crystal  case  method  remark  result
amorphous 1:2:1 indium-gallium-zinc oxide  O atom (bonded to 3 Ga; 2.84 Å from the defect) at an O vacancy (charge 0; the missing O was bonded to 2 Ga and 1 Zn; nearest metals Zn at 1.6 Å, Ga at 1.6 Å, Ga at 1.6 Å, Ga at 3.1 Å and Ga at 3.3 Å)  HSE06 on r²SCAN geometries  such values missed their lab check; a learned potential made the glass  nuclear quadrupole coupling constant C_Q of ¹⁷O -3.73 MHz
hydrogenated amorphous carbon (a-C:H) with 36% H (modelled as C96H54)  one HF molecule  rev-vdW-DF2 on r²SCAN+rVV10 geometries  not checked against measurements; the glass is a bond-switching model  gas permeation barrier, taken as the maximum insertion energy along the easiest path through the glass with respect to the free gas (median of 5 supercells) 0.75 eV; activation energy for diffusion, from the most stable site to the top of the easiest path through the glass (median of 5 cells) 1.22 eV
AlN(0001) with three NH₂ and one NH₃ per four surface Al atoms  reaction Ru(dmbd)(CO)3 → Ru(dmbd)(CO)2* + CO (Ru(dmbd)(CO)3 = tricarbonyl(2,3-dimethylbutadiene)ruthenium), surface cell area 1.00 nm²  r²SCAN+rVV10  the polar slab has an unscreened field; the saddle may be that of another motion  atoms-in-molecules (AIM) charge of the reacting N atom at the transition state -1.51 e; atoms-in-molecules (AIM) charge of the reacting Ru atom at the transition state 0.76 e; atoms-in-molecules (AIM) charge of the reacting C atom at the transition state 1.17 e
gaseous Rh(CO)3(NO)  name: tricarbonyl(nitrosyl)rhodium  ωB97M-V//ωB97X-D3(BJ)  not checked against measurements  vertical electron affinity 0.59 eV